formula	space group	case	functional	result
Y6SbP2Se3	P-1	-	HSE12s	DOS within ~0.4 eV of EF 0.282 states/eV per atom
Sn5Ge8Si	Cm	Bi substitutional on Sn (site 2 of 5), substitution level 1/15	PBEsol	DOS within ~0.4 eV of EF 0.161 states/eV per atom
Hf4NiGe	I422	neutral Ge-on-Ni antisite, 24-atom cell	LDA	DOS within ~0.4 eV of EF 0.956 states/eV per atom
Ni6CoCu2In6	R-3	-	SOGGA11	DOS within ~0.4 eV of EF 0.769 states/eV per atom; DOS spin polarization near EF -23.48 %; highest spin magnetic moment among all atomic sites 1.682 μB